Calculated properties

[PBEsol] intermetallic WMo3 in P2/m, biaxial ε∥ = +1.5%, (001) plane: cell length a = 2.761 Å, unit cell dimension b = 4.505 Å, cell length c = 5.139 Å, mass per unit volume = 12.46 g/cm³, average nearest-neighbor distance ⟨dNN⟩ = 2.685 Å, smallest first-neighbour distance of tungsten = 2.688 Å
[r2SCAN] Sc2InAl2N5 (scandium indium aluminum nitride) in Immm, uniaxial strain ε = +3% along [100]: hole eff. mass (directional harmonic avg.) = 0.590 m_e, ΔE vs. the undeformed cell = 11.38 meV/atom, σ (uniaxial, tension positive) = 11.43 GPa
[PBE] ScAlO3 (scandium aluminum oxide) in Cm: orientationally averaged electronic relative permittivity εr,∞ = 4.023, mean long-wavelength refractive index = 2.006
[r2SCAN] intermetallic VW in Cmmm, biaxially strained by +2% in the (001) plane, cell otherwise fixed: electronic density of states at the Fermi level N(EF) = 0.948 states/eV per atom, average Fermi velocity = 4.731 10⁵ m/s